Computed values

amorphous phase of In-Ga-Zn-O with 2:1:1 cation stoichiometry, 99 O atoms, quenched, defect-free, sample ID 3
functional: r²SCAN
remark: not checked against measurements; a learned potential made the glass
mean initial-state O 1s binding-energy shift (of the 5 bonded to 1 In, 1 Ga and 2 Zn, relative to the mean of all): 0.13 eV

InGaZnO4 in the amorphous state, 14 O atoms (those within 4 Å of the defect) at an O vacancy holding one H (charge +1; as H on metal; the missing O was bonded to 1 Ga and 3 Zn; nearest metals Zn at 1.8 Å, Zn at 1.9 Å, Zn at 2.6 Å, Ga at 3.0 Å and In at 3.4 Å)
functional: r²SCAN
remark: not checked against measurements; a learned potential made the glass; without the cell's charged background, about 0.2 eV higher per unit of positive charge
mean initial-state O 1s binding-energy shift (relative to the same atoms without the defect): -0.01 eV

amorphous InZnO_x (In/Zn = 2/1), 10 O atoms (those within 4 Å of the defect) at an O vacancy (charge 0; the missing O was bonded to 3 In and 1 Zn; nearest metals In at 1.7 Å, Zn at 1.8 Å, In at 2.2 Å, In at 3.0 Å and In at 3.3 Å)
functional: r²SCAN
remark: not checked against measurements; a learned potential made the glass; it may ionize in a larger cell
mean initial-state O 1s binding-energy shift (relative to the same atoms without the defect): 0.08 eV

amorphous In-Ga-Zn oxide (In:Ga:Zn = 1:3:6), 12 O atoms (those within 4 Å of the defect) at an O vacancy (charge +2; the missing O was bonded to 1 Ga and 3 Zn; nearest metals Zn at 2.1 Å, Ga at 2.3 Å, Zn at 2.5 Å, Zn at 2.6 Å and Zn at 3.1 Å)
functional: r²SCAN
remark: not checked against measurements; a learned potential made the glass; includes a lasting rearrangement of the glass; without the cell's charged background, about 0.2 eV higher per unit of positive charge
mean initial-state O 1s binding-energy shift (relative to the same atoms without the defect): -0.02 eV

amorphous phase of In-Ga-Zn-O with 2:2:1 cation stoichiometry, 12 non-hydroxyl O atoms (those within 4 Å of the defect) at interstitial H (charge -1; as a hydroxyl; nearest metals Ga at 2.4 Å, In at 2.6 Å, In at 2.7 Å, In at 3.2 Å and In at 3.2 Å)
functional: r²SCAN
remark: not checked against measurements; a learned potential made the glass; metals trap two of the electrons, and in HSE06 such forms are almost never as stable as charge +1; includes a lasting rearrangement of the glass; without the cell's charged background, about 0.2 eV higher per unit of positive charge
mean initial-state O 1s binding-energy shift (relative to the same atoms without the defect): -0.04 eV

amorphous phase of In-Ga-Zn-O with 2:1:3 cation stoichiometry, 10 O atoms (those within 4 Å of the defect) at an O vacancy (charge 0; the missing O was bonded to 2 In, 1 Ga and 1 Zn; nearest metals Ga at 1.7 Å, In at 2.1 Å, In at 2.4 Å, Zn at 2.7 Å and Zn at 2.9 Å)
functional: r²SCAN
remark: not checked against measurements; a learned potential made the glass; it may ionize in a larger cell
mean initial-state O 1s binding-energy shift (relative to the same atoms without the defect): 0.12 eV

amorphous phase of In-Ga-Zn-O with 1:2:1 cation stoichiometry, 13 O atoms (those within 4 Å of the defect) at an O vacancy (charge 0; the missing O was bonded to 1 In and 2 Ga; nearest metals In at 1.6 Å, Ga at 1.7 Å, Ga at 2.9 Å, In at 3.1 Å and Zn at 3.4 Å)
functional: r²SCAN
remark: not checked against measurements; a learned potential made the glass; includes a lasting rearrangement of the glass
mean initial-state O 1s binding-energy shift (relative to the same atoms without the defect): -0.19 eV

amorphous GaZnO_x (Ga/Zn = 1/2), 10 O atoms (those within 4 Å of the defect) at an O vacancy (charge +2; the missing O was bonded to 1 Ga and 2 Zn; nearest metals Zn at 2.1 Å, Ga at 2.5 Å, Zn at 2.5 Å, Ga at 2.6 Å and Ga at 3.7 Å)
functional: r²SCAN
remark: not checked against measurements; a learned potential made the glass; without the cell's charged background, about 0.2 eV higher per unit of positive charge
mean initial-state O 1s binding-energy shift (relative to the same atoms without the defect): 0.15 eV

amorphous phase of In-Ga-Zn-O with 3:2:1 cation stoichiometry, 14 non-hydroxyl O atoms (those within 4 Å of the defect) at interstitial H (charge +1; as a hydroxyl; nearest metals Zn at 2.4 Å, Ga at 2.5 Å, In at 2.6 Å, In at 2.9 Å and Ga at 3.0 Å)
functional: r²SCAN
remark: not checked against measurements; a learned potential made the glass; without the cell's charged background, about 0.2 eV higher per unit of positive charge
mean initial-state O 1s binding-energy shift (relative to the same atoms without the defect): 0.16 eV

amorphous phase of In-Ga-Zn-O with 10:1:1 cation stoichiometry, 14 O atoms (those within 4 Å of the defect) at an O vacancy (charge 0; the missing O was bonded to 2 In and 1 Ga; nearest metals In at 1.7 Å, In at 1.8 Å, Ga at 2.2 Å, In at 3.6 Å and Zn at 3.8 Å)
functional: r²SCAN
remark: not checked against measurements; a learned potential made the glass; it may ionize in a larger cell
mean initial-state O 1s binding-energy shift (relative to the same atoms without the defect): -0.02 eV

amorphous ZrO2 film on amorphous Al2O3, model's 4 O atoms bonded to three Al and one Zr in the amorphous Al2O3 in a stack
functional: PBEsol on HSE06 geometries
remark: atoms' shifts narrowly missed their lab check; one small model of the interface; includes this model's interface dipole
mean initial-state O 1s binding-energy shift (relative to the mean line inside the amorphous ZrO2): -0.07 eV
lowest initial-state O 1s binding-energy shift (relative to the mean line inside the amorphous ZrO2): -0.43 eV
highest initial-state O 1s binding-energy shift (relative to the mean line inside the amorphous ZrO2): 0.23 eV

Mo(110)/amorphous SiO2/Mo(110) with an excess of 1.8 O atoms nm⁻², model's 4 O atoms bonded to three Mo and one Si in the amorphous SiO2 in a stack
functional: PBEsol on r²SCAN geometries
remark: atoms' shifts narrowly missed their lab check; one small model of the interface; the stack has a lower, rebuilt form; the shift's zero is unsure by a few tenths of an eV
mean initial-state O 1s binding-energy shift (relative to the mean line 3 to 5.5 Å from the metal in the amorphous SiO2): 0.84 eV
lowest initial-state O 1s binding-energy shift (relative to the mean line 3 to 5.5 Å from the metal in the amorphous SiO2): 0.76 eV
highest initial-state O 1s binding-energy shift (relative to the mean line 3 to 5.5 Å from the metal in the amorphous SiO2): 0.91 eV